| crystal | symmetry | case | functional | remark | defect formation energy [eV] |
|---|---|---|---|---|---|
| tetragonal YRh2GaSi | #129 | neutral yttrium vacancy, 30-atom cell, from the pure elements | DFT-PBEsol | - | 4.18 |
| orthorhombic In4ClI3 | #65 | neutral iodine-on-chlorine antisite, 32-atom cell, from the pure elements | PET-OMat-S (machine-learned potential) | doubtful: the cell's symmetry or starting geometry may have kept it from a lower structure | 0.66 |
| orthorhombic Ag11CuSn3Sb | #25 | neutral tin vacancy (next to 12 Ag), 32-atom cell, from the pure elements | rev-vdW-DF2 | doubtful: it includes the strain energy of another functional's geometry | 1.33 |
| Sn2Ge5Si9 | P1 | neutral Si vacancy (site 2 of 9), 32-atom cell, from the pure elements | DFT-PBEsol | - | 1.55 |